We ran DFT-HSE06 on a scandium atom occupying a hafnium lattice site (ScHf) in ferroelectric orthorhombic hafnia (charge +1, spin 1, about C1 symmetry, nucleus: O with 2 Hf at 2.03 to 2.13 Å and 1 Sc at 2.13 Å, 2.65 Å from the atom with the most spin) (remark: a lower, rearranged state exists; the electron may be partly the host's own) and found that its principal ¹⁷O hyperfine value (smallest in size) is 0.31 MHz, its principal ¹⁷O hyperfine value (middle in size) is -4.74 MHz, its principal ¹⁷O hyperfine value (largest in size) is -13.4 MHz and its core-polarization part of the isotropic ¹⁷O hyperfine coupling is 5.04 MHz.